| compound | symmetry | system | method | result | measured |
|---|---|---|---|---|---|
| tetragonal ZrSiSe | P4/nmm | - | r2SCAN+rVV10 | density 5.91 g/cm³; energy above competing phases -110 meV/atom; cohesive energy 5.74 eV/atom; states at Fermi level 0.09 per eV per atom | density 5.98 g/cm³ (tetragonal, X-ray density) |
| orthorhombic SiOSe | Cmc21 | - | r²SCAN | electronic permittivity 3.89 | - |
| orthorhombic NbNBr2 | Cmcm | - | r2SCAN+D4 | density 3.61 g/cm³ | - |
| trigonal Li2ZrF6 | - | - | HSE06 | theoretical band gap 9.04 eV | - |
| monoclinic Tl3LaCu2Se4 | C2/m | - | r2SCAN+rVV10 | theoretical band gap 0.99 eV | - |
| Na2Ca(CO3)2 | P1 | - | r²SCAN | energy above competing phases 36 meV/atom | - |
| rhombohedral K4H2Cl | R-3m | - | r2SCAN+rVV10 | volume 30.9 Å³ per atom | - |
| cubic Ag4I3Cl | Pm-3m | - | r2SCAN+rVV10 | volume 26.3 Å³ per atom | - |
| Ra2PdZrO6 | Fm-3m | - | HSE06 | theoretical least direct gap 2.56 eV | - |
| trigonal KLiHgS2 | P3m1 | - | r2SCAN, averaged at 300 K | mean hole mass 1.17 mₑ | - |
| Zn2B2O5 | Cm | - | HSE06 | theoretical least direct gap 5.22 eV | - |
| tetragonal CaMgPt2 | P4/mmm | - | r²SCAN | volume 18.1 Å³ per atom | - |
| monoclinic SrCdNbN3 | Cc | - | r²SCAN | magnetic moment 0.00 μB per atom | - |
| TiAs | Fm-3m | - | anisotropic Eliashberg theory in PBEsol | superconducting temperature by anisotropic Eliashberg theory 6.7 K | - |
| trigonal CaInSbTe | P3m1 | - | r2SCAN+rVV10 | volume 33.9 Å³ per atom | - |
| BiSn2Te2 | I4/mmm | anion: Te | r²SCAN | energy of hydrolysis to H2Te 0.73 eV per H₂O | - |
| Cu2WS4 | P-42m | - | HSE06 | theoretical least direct gap 2.67 eV | - |
| cubic Co2BeAl | Fm-3m | - | r²SCAN | phonon-limited resistivity at 300 K 3.5 μΩ cm | - |
| tetragonal FrRb2GeF7 | P4/mbm | - | r²SCAN | magnetic moment 0.00 μB per atom | - |
| NbWO2F6 | Cm | - | r2SCAN+rVV10 | magnetic moment 0.00 μB per atom | - |
| monoclinic Cs2ThO3 | C2/m | - | r²SCAN | magnetic moment 0.00 μB per atom | - |
| tetragonal KNiC2 | P4/mmm | - | r2SCAN+rVV10 | largest atomic moment 0.98 μB; magnetisation 0.00 T; lead of parallel spins over the best other order -20 meV per magnetic atom | - |
| Ra2PbF6 | I4/mmm | - | r2SCAN+rVV10 | volume 19.8 Å³ per atom | - |
| orthorhombic LaAgSn2O6 | Pmn21 | - | r²SCAN | bulk modulus 172 GPa | - |